DFT results

With DFT-r2SCAN, we obtain for WZn2AgO6 (space group P1) a ⟨V_Bader⟩(Ag) of 16.7 Å3, a ⟨V_Bader⟩(Zn) of 10.2 Å3, a ⟨V_Bader⟩(W) of 8.8 Å3 and a ⟨V_Bader⟩(O) of 12.7 Å3.

Calculations on InAgCa3 (space group Cmcm) with DFT-r2SCAN yield a ⟨V_Bader⟩(Ca) of 18.9 Å3, a ⟨V_Bader⟩(Ag) of 43.6 Å3 and a ⟨V_Bader⟩(In) of 49.8 Å3.

Calculations on Fe2SrTlCl8 (space group C2/m) with r2SCAN+U+rVV10 yield a ⟨V_Bader⟩(Tl) of 33.0 Å3, a ⟨V_Bader⟩(Sr) of 19.4 Å3, a ⟨V_Bader⟩(Fe) of 12.1 Å3 and a ⟨V_Bader⟩(Cl) of 32.9 Å3.

Calculations on alpha-Ti2Se with DFT-r2SCAN yield a ⟨V_Bader⟩(Ti) of 13.3 Å3 and a ⟨V_Bader⟩(Se) of 22.2 Å3.

With r2SCAN+U, we obtain for In3UI7 (space group P1) a ⟨V_Bader⟩(In) of 33.1 Å3, a ⟨V_Bader⟩(U) of 22.6 Å3 and a ⟨V_Bader⟩(I) of 48.5 Å3.

Calculations on Y10OsAl3 (space group P63/mmc) with DFT-r2SCAN yield a ⟨V_Bader⟩(Y) of 22.8 Å3, a ⟨V_Bader⟩(Os) of 39.3 Å3 and a ⟨V_Bader⟩(Al) of 36.6 Å3.

With DFT-r2SCAN, we obtain for ZnCd2O3 (space group Imm2) a ⟨V_Bader⟩(Cd) of 17.1 Å3, a ⟨V_Bader⟩(Zn) of 11.1 Å3 and a ⟨V_Bader⟩(O) of 14.2 Å3.

Calculations on Si3CCl8 (space group P-1) with r2SCAN+rVV10 yield a ⟨V_Bader⟩(Si) of 4.5 Å3, a ⟨V_Bader⟩(C) of 18.8 Å3 and a ⟨V_Bader⟩(Cl) of 31.2 Å3.

With r2SCAN+U, we obtain for MnSiO3 (space group Pbcn) a ⟨V_Bader⟩(Mn) of 10.6 Å3, a ⟨V_Bader⟩(Si) of 2.8 Å3 and a ⟨V_Bader⟩(O) of 15.0 Å3.

Calculations on In5AgCa2 (space group I4/mmm) with DFT-r2SCAN yield a ⟨V_Bader⟩(Ca) of 14.2 Å3, a ⟨V_Bader⟩(Ag) of 26.5 Å3 and a ⟨V_Bader⟩(In) of 28.5 Å3.

With DFT-r2SCAN, we obtain for NbO (space group Pm-3m) a ⟨V_Bader⟩(Nb) of 13.7 Å3 and a ⟨V_Bader⟩(O) of 11.4 Å3.

With DFT-r2SCAN, we obtain for TiNpNa2S4 (space group P2/m) a ⟨V_Bader⟩(Na) of 9.1 Å3, a ⟨V_Bader⟩(Np) of 19.2 Å3, a ⟨V_Bader⟩(Ti) of 11.1 Å3 and a ⟨V_Bader⟩(S) of 30.0 Å3.